## α-cristobalite SiO$_2$(101) with a single-silanol density of 4.9 nm⁻², band of the O-H stretch of weakly hydrogen-bonded OH bonded to Si (one mode per cell) at the reacting site before the step Hf-O-H* + ZnEt2 → Hf-O-ZnEt* + C2H6 (earlier: HfCl4 binds at O-H and loses Cl as HCl, then H2O replaces the grafted group's Cl with OH, releasing HCl (three times)), cell area 1.6 nm²
r2SCAN+rVV10 results
remark: such values missed their lab check in r2SCAN+rVV10
harmonic frequency: 3777 1/cm
vibrational wavenumber in the harmonic approximation with hydrogen exchanged for deuterium: 2751 1/cm

## HfCp(NH)Cl3 adsorbed on Hf/N-terminated HfN(100)
RPBE//rev-vdW-DF2 results
remark: the same calculation in rev-vdW-DF2 missed its lab check
ΔE$_{form}$, energy zero set by solid Hf and CH$_4$, HCl, NH$_3$ and H$_2$ gases: -1.84 eV